1. Au5 Ta1 (No. 123), (110) surface plane, 6.2-Å-thick slab: r²SCAN electron work function 4.75 eV
2. Ti1 W1 (No. 67), (010) surface plane, 4.5-Å-thick slab: TASK electron work function 4.42 eV
3. Al1 Pt1 Y2 (No. 123), (110) surface plane, 5.0-Å-thick slab: r²SCAN electron work function 3.46 eV
4. In4 Ni3 (No. 12), (001) surface plane, 9.8-Å-thick slab: PBEsol electron work function 4.27 eV